1. BiSnIn (P3m1): mBEEF near-Fermi-level density of states (DOS, window half-width ≈ 0.4 eV) 0.505 states/eV per atom
2. Co2DyBC (I4mm): SevenNet-l3i5 (machine-learned potential) average volume per atom 12 Å3/atom
3. TmNaS2 (R-3m): r²SCAN ΔH_f -2.0 eV per atom
4. Ni2Ti2SiGe (P21/m), 2 + 2 superlattice: GGA-PBEsol average volume per atom 13 Å3/atom
5. Bi2InAuCuAg (Pmm2), 1 + 1 superlattice: r2SCAN-L R(589 nm) 67.57 %, index of refraction at 589 nm 1.960, optical extinction coefficient at a wavelength of 589 nm 3.926, index of refraction at 193 nm 0.866, optical extinction coefficient at a wavelength of 193 nm 1.806
6. Ti4CrWGa4 (P4/m): DFT-LDA net spin moment 0.2 μ_B/atom
7. AlCuCoRu (P4mm): HSE (remark: doubtful) average volume per atom 13 Å3/atom
8. GaAlNp (P6/mmm), 2 + 2 superlattice: HSE12s calculated E_gap 0.0 eV